According to r²SCAN, the O atom (of those within 4 Å) whose 1s level changes most at an O vacancy (charge +2) in In-Ga-Zn oxide (amorphous, 3:2:1 metal atomic ratio) (remark: such values missed their lab check; a learned potential made the glass; some sites include a lasting rearrangement of the glass) has a size of the quadrupole coupling C_Q of ¹⁷O (mean over 8 sites) of 3.94 MHz, a size of the quadrupole coupling C_Q of ¹⁷O (lowest of 8 sites) of 2.04 MHz, a size of the quadrupole coupling C_Q of ¹⁷O (highest of 8 sites) of 5.48 MHz and a scatter (1σ) of the size of the quadrupole coupling C_Q of ¹⁷O (over 8 sites) of 1.27 MHz.

At the a collision-limit estimate on CCSD(T)//PBE0-D3(BJ) with Lindemann falloff level, the gas-phase reaction Ir(CH2CHCHCH2)Cp → Ir(CH2CHCHCH2) + Cp (remark: not checked against measurements) shows a log10 of an upper bound on the rate constant in s⁻¹ (300 °C, in 100 Pa of N2) of -27.2.

According to PBEsol on HSE06 geometries, the model's 27 N atoms bonded to three Ga and one Al in the Al0.25Ga0.75N in a stack of Si3N4/Al0.25Ga0.75N (polar faces) (remark: atoms' shifts narrowly missed their lab check; one small model of the interface) has a mean initial-state N 1s binding-energy shift (relative to the mean line inside the Al0.25Ga0.75N) of -0.01 eV, a lowest initial-state N 1s binding-energy shift (relative to the mean line inside the Al0.25Ga0.75N) of -0.23 eV and a highest initial-state N 1s binding-energy shift (relative to the mean line inside the Al0.25Ga0.75N) of 0.20 eV.

At the r2SCAN+rVV10 level, Cl2 on the Si(100)-(2×1):H surface, one H on every dimer atom (intact molecule, surface coverage 0.85 nm^-2) (remark: at best metastable, as a reacted form is lower in r2SCAN+rVV10) shows a shortest nonbonded distance from adsorbate Cl to surface H of 2.16 Å and a largest change in Cl-Cl bond length on adsorption of 0.043 Å.

At the r2SCAN+rVV10 level, wurtzite AlN with Si on 6.25% of the cation sites and compensating vacancies on 2.08% of the cation sites ((0001) film at +1% biaxial strain, one quasi-random Al44Si3N48 cell) shows a volume per cation site of 20.89 Å³, a c/a ratio of 1.580, a mean internal parameter u of 0.3843 and a mean in-plane stress (positive if tensile) of 4.6 GPa.

At the r²SCAN level, a freestanding 0.9-nm-thick (110)-oriented thin film of W in Im-3m (4 monolayers, 300 K, transport along [1-1-1]) (remark: not checked against measurements) shows a ballistic conductance per width of 14.8 G₀/nm, a ballistic conductance per cross-sectional area of 1.28 ×10¹⁵ S/m², a ratio to the bulk's ballistic conductance per area of 1.53 and a ratio to the bulk's conductivity (at the same constant relaxation time) of 1.21.

At the HSE06 at r2SCAN's lattice level, Al on the Si site (Al(Si)) in zircon-type HfSiO4 (charge -1, D2d symmetry, local vibrational mode: the only one, 2-fold degenerate, in a phonon gap) (remark: its lab check passed, but had no case like this) shows a harmonic wavenumber of 823 cm-1.

According to transition-state theory on RPBE//r2SCAN+rVV10, the reaction O-InMe2* + O3 → O-InMe(OOOMe)* (oxidant's insertion; following O-H* + InMe3 → O-InMe2* + CH4; the grafted In is bonded to one O and one OH of the surface) on α-cristobalite SiO2(101) surface with a single-silanol density of 4.9 nm⁻² (1.63 nm² supercell) (remark: not checked against measurements; one determinant describes ozone poorly; the surface has already gained unpaired spins) has a log10 of the rate constant of crossing the barrier in s⁻¹ (from the adsorbed state, 100 °C) of 11.1.